Simulation summary

| Compound | Symmetry | Method | Result |
|---|---|---|---|
| InAlGeS | I212121 | the study of doping limits (r2SCAN, against HSE06's band edges) | lowest Fermi level attainable by p-type doping, referenced to the VBM 0.18 eV |
| monoclinic Be2GeN4Si | #7 | the study of doping limits (r2SCAN, against HSE06's band edges) | lowest Fermi level attainable by p-type doping, referenced to the VBM 1.35 eV; n-type Fermi-level limit below EC 2.68 eV; higher of the two doping limits, each measured into the gap from its band edge 2.68 eV |
| tetragonal La2O4Zn | #138 | the study of doping limits (r2SCAN, against HSE06's band edges) | lowest Fermi level attainable by p-type doping, referenced to the VBM -0.21 eV |
| MgZnSnO4 | P4322 | the study of doping limits (r2SCAN, against HSE06's band edges) | lowest Fermi level attainable by p-type doping, referenced to the VBM 1.61 eV; n-type Fermi-level limit below EC -0.27 eV |
| scheelite-type O4PbW | - | the study of doping limits (r2SCAN, against HSE06's band edges) | lowest Fermi level attainable by p-type doping, referenced to the VBM 1.11 eV; n-type Fermi-level limit below EC 0.81 eV |
| Bi2S6O21 | P-1 | the study of doping limits (r2SCAN, against HSE06's band edges) | lowest Fermi level attainable by p-type doping, referenced to the VBM 1.32 eV |
| tetragonal Cd3Te4Zn | #121 | the study of doping limits (r2SCAN+rVV10, against HSE06's band edges) | lowest Fermi level attainable by p-type doping, referenced to the VBM -0.34 eV; n-type Fermi-level limit below EC -0.09 eV; lesser of the p-type doping limit above EV and the n-type doping limit below EC -0.34 eV |
| tetragonal Cd4S5Zn | #82 | the study of doping limits (r2SCAN, against HSE06's band edges) | lowest Fermi level attainable by p-type doping, referenced to the VBM 0.00 eV; n-type Fermi-level limit below EC -0.75 eV |
| monoclinic Ba2O5Y2 | #12 | the study of doping limits (r2SCAN, against HSE06's band edges) | lowest Fermi level attainable by p-type doping, referenced to the VBM 0.85 eV |
| monoclinic Hg2Mg3Se5 | #5 | the study of doping limits (r2SCAN+rVV10, against HSE06's band edges) | lowest Fermi level attainable by p-type doping, referenced to the VBM 0.32 eV; n-type Fermi-level limit below EC -0.13 eV |
| orthorhombic GeN2Zn | #33 | the study of doping limits (r2SCAN, against HSE06's band edges) | lowest Fermi level attainable by p-type doping, referenced to the VBM 1.24 eV; n-type Fermi-level limit below EC -0.02 eV |
| monoclinic Hg3S2Se | #5 | the study of doping limits (r2SCAN+rVV10, against HSE06's band edges) | lowest Fermi level attainable by p-type doping, referenced to the VBM -0.06 eV; n-type Fermi-level limit below EC 0.07 eV; lesser of the p-type doping limit above EV and the n-type doping limit below EC -0.06 eV |
| Tm2(CN2)3 | R-3c | the study of doping limits (r2SCAN+rVV10, against HSE06's band edges) | lowest Fermi level attainable by p-type doping, referenced to the VBM 1.89 eV; n-type Fermi-level limit below EC 0.87 eV; higher of the two doping limits, each measured into the gap from its band edge 1.89 eV |
| hexagonal GaO3Sc | #185 | the study of doping limits (r2SCAN, against HSE06's band edges) | lowest Fermi level attainable by p-type doping, referenced to the VBM 1.31 eV; n-type Fermi-level limit below EC 0.21 eV |
| Ga5O12Y3 garnet | - | the study of doping limits (r2SCAN, against HSE06's band edges) | lowest Fermi level attainable by p-type doping, referenced to the VBM 1.01 eV; n-type Fermi-level limit below EC 0.06 eV |
| LaOS | Cmce | the study of doping limits (r2SCAN, against HSE06's band edges) | lowest Fermi level attainable by p-type doping, referenced to the VBM -0.77 eV |